DFT results

## Cs2KRbAu4Se4 [Imm2], uniaxial strain ∥ [100]: -1%
PBEsol results
energy relative to the unstrained cell: 0.394 meV/atom
uniaxial stress, positive in tension: -0.387 GPa

## NbRuSi [P4/nmm]
PBEsol results
remark: without LO-TO splitting
highest zone-center phonon frequency: 382 cm-1

## SbF3 [Cmcm]
TASK results
theoretical smallest direct gap: 5.329 eV

## GaAlP2 [P-4m2], P = 6 GPa
PBEsol results
volume: 19 Å³/atom

## CsPS3 [Immm]
PBEsol results
shear modulus (Hill average): 4.78 GPa
Young's modulus (Hill average): 12.15 GPa
Poisson's ratio (Hill average): 0.270
longitudinal speed of sound in a polycrystal: 2.290 km/s
transverse speed of sound in a polycrystal: 1.286 km/s

## Sr3LaY3O9 [R3]
PBEsol results
formation energy: -3.2 eV/atom

## ZrSiGe2O8 [Immm], P = 5 GPa
HSE06 results
theoretical band gap: 4.6 eV

## NaRbTe [P-62m]
LDA results
remark: doubtful: it includes the strain energy of another functional's geometry
formation energy: -0.9 eV/atom

## MoIrPt8 [P4/m]
PBEsol results
formation energy: -0.1 eV/atom

## Sc4BiSb3Te4 [I4mm]
PET-OMat-S (machine-learned potential) results
lowest optical phonon at the zone centre (negative if imaginary): 43.46 cm⁻¹

## Pt5Zn [P4/mmm]
HSEsol results
density of states within about 0.2 eV of the Fermi level: 0.860 states/eV per atom

## AlIn3N4 [P-43m]
PBE0 results
theoretical band gap: 2.2 eV